Simulation summary

r2SCAN molecular dynamics predicts that one impact of a neutral 15 eV Ar atom on amorphous SiO2 with 4.1 Si-CH3 per nm² (incident along the normal, on a line that passes 0.98 Å from H 1.2 Å above the top and 1.54 Å from H 1.4 Å above the top, slab at 0 K, depths below the host's highest atom, negative above it) (remark: one trajectory, not a mean; a learned potential made the glass) has a r(projectile–nearest atom) at t = 49.3 fs of 2.12 Å, a r(projectile–nearest atom) at t = 70.7 fs of 2.09 Å, a r(projectile–nearest atom) at t = 167.8 fs of 2.39 Å, a r(projectile–nearest atom) at t = 251.4 fs of 2.40 Å, a r(projectile–nearest atom) at t = 341.1 fs of 2.55 Å and a r(projectile–nearest atom) at t = 503.1 fs of 2.43 Å.
r2SCAN molecular dynamics gives one impact of a neutral 25 eV Kr atom on bare Mo(110) (incident along the normal, on a line that passes 0.87 Å from Mo at the top and 0.84 Å from Mo 2.1 Å below the top, slab at 0 K, depths below the host's highest atom, negative above it) (remark: one trajectory, not a mean) a r(projectile–nearest atom) at t = 1.3 fs of 4.34 Å, a r(projectile–nearest atom) at t = 9.8 fs of 3.71 Å, a r(projectile–nearest atom) at t = 18.4 fs of 3.08 Å, a r(projectile–nearest atom) at t = 27 fs of 2.46 Å, a r(projectile–nearest atom) at t = 36.1 fs of 1.91 Å and a r(projectile–nearest atom) at t = 43 fs of 1.76 Å.
r2SCAN molecular dynamics gives one impact of a neutral 5 eV H atom on bare TiN(100) (incident along the normal, aimed at a point 0.1 Å from the highest Ti atom, on a line that passes 0.10 Å from Ti 0.2 Å below the top and 0.10 Å from N 2.2 Å below the top, slab at 0 K, depths below the host's highest atom, negative above it) (remark: one trajectory, not a mean; leaves out the loss to the electrons, which may be larger) a r(projectile–nearest atom) at t = 11 fs of 2.45 Å.
r2SCAN molecular dynamics gives one impact of a neutral 25 eV Ar atom on hydroxylated monoclinic HfO2(-111), with 2.3 terminal OH and 2.3 bridging OH per nm², after adding 3.1 HF per nm² (at normal incidence onto a 0 K slab, aimed 0.1 Å from the highest Hf, flight line 0.69 Å from F (0.3 Å above the top) and 0.10 Å from Hf (1.6 Å below the top), depth below the top host atom, heights above it negative) (remark: one trajectory, not a mean) a r(projectile–nearest atom) at t = 58.3 fs of 2.22 Å, a r(projectile–nearest atom) at t = 96.4 fs of 2.40 Å, a r(projectile–nearest atom) at t = 118.4 fs of 2.53 Å, a r(projectile–nearest atom) at t = 140.4 fs of 2.91 Å and a r(projectile–nearest atom) at t = 181.6 fs of 3.15 Å.
r2SCAN molecular dynamics gives one impact of a neutral 50 eV Ar atom on β-Si3N4(0001) with 6.0 NH2 and 6.0 NH per nm², after 4.0 exchanges per nm² of NH2 for F (incident along the normal, on a line that passes 1.43 Å from F 0.2 Å below the top and 1.64 Å from H 0.8 Å below the top, slab at 0 K, depths below the host's highest atom, negative above it) (remark: one trajectory, not a mean) a r(projectile–nearest atom) at t = 0.8 fs of 3.22 Å, a r(projectile–nearest atom) at t = 5 fs of 2.65 Å, a r(projectile–nearest atom) at t = 9.2 fs of 2.15 Å, a r(projectile–nearest atom) at t = 13.4 fs of 1.79 Å, a r(projectile–nearest atom) at t = 17.8 fs of 1.75 Å and a r(projectile–nearest atom) at t = 23.7 fs of 1.57 Å.